With PBEsol, we obtain for neutral selenium on the sulfur site (Se(S)) in Sc₄PSe₂S in P2/m (supercell of 32 atoms) a density of states within about 0.4 eV of the Fermi level of 0.444 states/eV per atom.
Calculations on neutral aluminum on the copper site (Al(Cu)) in AlCdCuS₃ in Cm (supercell of 36 atoms) with PBEsol yield a mean outward shift of the defect site's first shell of neighbours of 0.005 Å and a largest shift of a host atom of 0.124 Å.
With OFR2, we obtain for AlAg₂Cu₂Ti in Amm2 (remark: doubtful: it includes the strain energy of another functional's geometry) an energy of formation of -0.09 eV per atom.
Calculations on V16ON in Cmmm with r²SCAN yield a density of states within about 0.4 eV of the Fermi level of 0.940 states/eV per atom, a shear modulus (Hill average) of 67.11 GPa, a Young's modulus (Hill average) of 182.2 GPa, an energy of mixing from V8O and V8N in the P42/mnm structure of 0.088 meV/atom, a Poisson's ratio (Hill average) of 0.358 and a longitudinal speed of sound in a polycrystal of 6.936 km/s.
Calculations on a cadmium-on-copper substitution (Cd(Cu)) in CuNi₃O in Pm3̄m (1 out of 8) with HSE06 (remark: doubtful: the cell isn't fully relaxed) yield a density of states within about 0.4 eV of the Fermi level of 0.422 states/eV per atom.
With HISS, we obtain for In₇Rh₄Y₃ in P1̄ a density of states within about 0.4 eV of the Fermi level of 0.413 states/eV per atom.
Calculations on SrSnS2 in P21/m with GW (G0W0@r²SCAN) yield a computed smallest direct gap of 0.980 eV.
Calculations on the (11-20) surface of Cd2HgZn2Se5 in R3m (6.3 Å film) with r²SCAN yield an ionization potential of 5.84 eV.
With WC, we obtain for a thin (110)-oriented layer of CuAu₃Hf₂ (ca. 7 Å thick, outermost gold exchanged for mercury) a density of states within about 0.2 eV of the Fermi level of 0.879 states/eV per atom.
Calculations on AlGaSTe₂ in Cc with PBEsol yield a bulk modulus of 26 GPa.
With r²SCAN, we obtain for Mo₃Ta₂ (0001) in R3̄m (thickness t = 18.5 Å) a work function of 3.80 eV.
With HSE06, we obtain for the (001) surface of NbRu6Al5 in Immm (19.1 Å film) (remark: doubtful: it includes the strain energy of another functional's geometry) a surface energy of 2.49 J/m².
Calculations on Bi₃SeS₃ in P2₁/m with PBEsol yield a lattice constant a of 9.033 Å, a lattice constant b of 3.833 Å and a lattice constant c of 11.34 Å.
Calculations on a neutral tin vacancy defect (Vac(Sn)) in SnAuAg in F4̄3m (supercell of 24 atoms) with PBEsol yield a density of states within about 0.4 eV of the Fermi level of 0.413 states/eV per atom.
Calculations on ZnCdMg₂Se₄ (010) in Cm (thickness t = 4.2 Å) with PBEsol yield an electron affinity of 3.48 eV.
Calculations on InPd₆Gd₂ in P3̄m1 with PBEsol yield a transverse speed of sound in a polycrystal of 1.520 km/s and an elastic Debye temperature of 193.7 K.